Calculated properties

HISS predicts that the (010) surface of Ca2MgS3 (Immm) (13.8 Å film) has an electron affinity of 1.59 eV.

rMS-RPBEl predicts that a sheet of SiBiTe3 has an electron affinity of 3.77 eV.

PBEsol predicts that the (100) surface of Rb2MgClBr3 (Immm) (7.5 Å film) has an electron affinity of 2.11 eV.

PBEsol gives the (010) facet of Li₂Ba₂ZrS₅ (C2/m) (6.0 Å slab) an electron affinity of 4.09 eV.

HISS predicts that the (100) facet of magnesium tin nitride (Pna2₁) (14.8 Å slab) has an electron affinity of 3.83 eV.

HSE12s predicts that the (010) facet of In₂GaP₂Sb (Cm) (4.2 Å slab) has an electron affinity of 3.43 eV.

EV93 predicts that the neutral point defect W_Te in a sheet of WSTe (48 atoms/cell) (remark: doubtful) has an electron affinity of 4.47 eV.

HSE06 predicts that the (11-20) surface of Cd3S2Te (P3m1) (6.4 Å film) has an electron affinity of 3.70 eV.